DFT results

| formula | space group | theory | lattice strain on going from bulk to free-standing monolayer [%] | interlayer d-spacing of the bulk [angstrom] | nearest atom-pair distance across the interlayer gap [angstrom] |
|---|---|---|---|---|---|
| Ba8IrPt3 | R-3m | r²SCAN+rVV10 | 0.0 | 7.32 | 4.78 |
| Zr5P2Te4 | #166 | r²SCAN+rVV10 | 0.0 | 20.53 | 3.97 |
| MnPS3 | R-3 | r²SCAN+rVV10 | 0.0 | 6.45 | 3.77 |
| NbSiTe | #129 | r²SCAN+rVV10 | 0.0 | 10.10 | 4.14 |
| TaVTe4 | #10 | r²SCAN+rVV10 | 0.0 | 7.01 | 4.06 |
| Ca2IrB | R3m | r²SCAN+rVV10 | 0.8 | 7.73 | 4.07 |
| BaTi8S16 | #164 | r²SCAN+rVV10 | 0.0 | 13.41 | 3.51 |
| BaSrZn | P4/nmm | r²SCAN+rVV10 | -1.4 | 7.33 | 4.39 |
| BiScSe3 | #160 | r²SCAN+rVV10 | 0.2 | 9.60 | 3.73 |
| Nb2IrS6 | #12 | r²SCAN+rVV10 | 0.0 | 6.05 | 3.53 |
| Ga2SeS | P-3m1 | r²SCAN+rVV10 | 0.0 | 7.91 | 3.82 |
| Nb2CSeS | #156 | r²SCAN+rVV10 | 0.0 | 8.86 | 3.64 |
| Ba2Se | P-3m1 | r²SCAN+rVV10 | -3.2 | 7.82 | 4.80 |
| Co2SbTe2 | P63/mmc | r²SCAN+rVV10 | -1.3 | 8.09 | 3.64 |
| Zr2GeAsTe2 | #115 | r²SCAN+rVV10 | -0.3 | 9.93 | 4.08 |
| CeCu2Cl6 | #146 | r²SCAN+rVV10 | 0.0 | 6.10 | 3.65 |
| ZrNCl (zirconium nitride chloride) | #59 | r²SCAN+rVV10 | 0.0 | 8.09 | 3.66 |
| PtSeS | #156 | r²SCAN+rVV10 | -1.1 | 5.18 | 3.38 |
| Ba8Rh3Se | #166 | r²SCAN+rVV10 | 0.2 | 7.22 | 4.74 |
| Ti3SBr7 | #156 | r²SCAN+U+rVV10 | 0.0 | 6.14 | 3.80 |
| Ta3Te2 | #139 | r²SCAN+rVV10 | 0.0 | 9.25 | 4.07 |
| Sr2Cu3 | #164 | r²SCAN+rVV10 | 0.5 | 8.71 | 4.40 |
| YBr3 | R-3 | r²SCAN+rVV10 | 0.4 | 6.33 | 3.91 |
| TiNbSe4 | C2/m | r²SCAN+rVV10 | 0.0 | 6.18 | 3.59 |